Formula  System  Theory  Remark  Indium-115 quadrupolar coupling C_Q [MHz]  ηQ
amorphous InGaZnO₄ with a low mass density of 5.24 g cm⁻³  In atom (bonded to 4 O and 1 H; to 5 O without the defect; 1.81 Å from the defect) at an O vacancy holding one H (charge -1; as H on metal; the missing O was bonded to 1 In and 2 Zn; nearest metals Zn at 1.9 Å, In at 2.4 Å, Zn at 2.8 Å, Ga at 3.2 Å and Ga at 3.4 Å)  DFT-r2SCAN  such values missed their lab check, which had only other elements; a learned potential made the glass; metals trap two of the electrons, and in HSE06 such forms are almost never as stable as charge +1  367  0.78